* orthorhombic ordered Ge0.875Si0.125O2 (Cmmm): r2SCAN+rVV10 magnetic moment per atom 0.00 Bohr magnetons per atom
* hexagonal SnAgYb (P-6m2): r²SCAN magnetic moment per atom 0.00 Bohr magnetons per atom
* Ca6La14BeSn7O42 (P1): HSE06 magnetic moment per atom 0.00 Bohr magnetons per atom
* orthorhombic gold(I) iodide (AuI) (Cmcm): rev-vdW-DF2 magnetic moment per atom 0.00 Bohr magnetons per atom
* tetragonal Zn2MgF6 (P4_2/mnm): r²SCAN magnetic moment per atom 0.00 Bohr magnetons per atom
* tetragonal RaO2 (I4/mmm): r2SCAN+rVV10 magnetic moment per atom 0.00 Bohr magnetons per atom
* hexagonal Ni3CaO6 (P6_3/m): r2SCAN+U+rVV10 magnetic moment per atom 0.00 Bohr magnetons per atom
* orthorhombic ZrScGdSrS6 (Pmc2_1): r²SCAN magnetic moment per atom 0.00 Bohr magnetons per atom
* monoclinic V6Sc4C9 (Cm): r²SCAN magnetic moment per atom 0.00 Bohr magnetons per atom
* triclinic LiNa2Ge3Se2S4 (P-1): HSE06 magnetic moment per atom 0.00 Bohr magnetons per atom
* orthorhombic Al6Os (Cmcm): r²SCAN magnetic moment per atom 0.00 Bohr magnetons per atom
* tetragonal Ti2Ge (P4/nmm): r²SCAN magnetic moment per atom 0.00 Bohr magnetons per atom
* orthorhombic GaPdLa2 (Imma): r²SCAN magnetic moment per atom 0.00 Bohr magnetons per atom
* Y7NbSn16 (P-1): r²SCAN magnetic moment per atom 0.00 Bohr magnetons per atom
* cubic lutetium pyrosilicate (Lu2Si2O7) (Fd-3m): HSE06 magnetic moment per atom 0.00 Bohr magnetons per atom
* monoclinic Ca4GeI4 (C2/m): r2SCAN+rVV10 magnetic moment per atom 0.00 Bohr magnetons per atom
* monoclinic In2BeSiO6 (P2_1/c): r²SCAN magnetic moment per atom 0.00 Bohr magnetons per atom
* cubic Ga2Ge2O7 (Fd-3m): GGA-PBEsol magnetic moment per atom 0.00 Bohr magnetons per atom
* monoclinic Zr3GeO7 (C2/c): r2SCANh magnetic moment per atom 0.00 Bohr magnetons per atom
* monoclinic GaLiRbCsAs2 (C2/m): HSE06+D3 magnetic moment per atom 0.00 Bohr magnetons per atom
* hexagonal PbHf3B4 (P-6m2): r²SCAN magnetic moment per atom 0.00 Bohr magnetons per atom
* tetragonal Bi2Nb2Ta7 (I4/mmm): r²SCAN magnetic moment per atom 0.00 Bohr magnetons per atom
* MgSn(CO3)2 (R-3): HSE06 magnetic moment per atom 0.00 Bohr magnetons per atom
* monoclinic W3TaB4 (Pm): r²SCAN magnetic moment per atom 0.00 Bohr magnetons per atom